crystal	case	functional	remark	formation energy of the final state from the neutral dangling bond and gas-phase NH₃ [eV]
O3≡Ge• dangling bond near the GeO₂/Ge(001) interface	3.7 Å into the amorphous GeO2 from interface 2, total charge 0, reaction: Ge• + NH3 → Ge-NH2 + H	r2SCAN+rVV10	one path at one site in one model; the bonds that change differ from those named; an end point may not be fully relaxed; the end is hardly a minimum; the products have a lower arrangement; not checked against measurements	0.91
SiO₂ layer on Si(110)	Si dangling bond (backed by three Si, a centre of the Pb family) near the interface, 0.9 Å into the Si from interface 1, total charge 0, reaction: Si• + NH3 → Si-NH2 + H	LC-ωPBE	one path at one site in one model; the released atom ends up bonded, not free; an end point may not be fully relaxed; not checked against measurements	0.54